r2SCAN+rVV10 predicts that LiIn4P3Te2 [I-4m2] (temperature: 300) has a κ_L along the highest-κ direction at 300 K (r2SCAN, BTE) of 10.10 W/m-K, an isotropic average of the lattice thermal conductivity tensor at 300 K without isotopic disorder (phonon Boltzmann equation, r2SCAN meta-GGA) of 7.83 W/m-K, a 4-phonon to total scattering rate ratio for heat-carrying modes (phonon BTE, r2SCAN, 300 K) of 26.4 %, a κ-weighted median phonon MFP (r2SCAN, BTE, 300 K) of 60.7 nm, a phononic thermal conductivity κ_ph parallel to the crystallographic a axis at 300 K from the BTE at the r2SCAN level of 10.10 W/m-K and a phonon thermal conductivity along b at 300 K from r²SCAN Boltzmann transport calculations of 10.10 W/m-K. r2SCAN+rVV10 gives L21 TiFe2Ge a bulk elastic modulus of 238 GPa.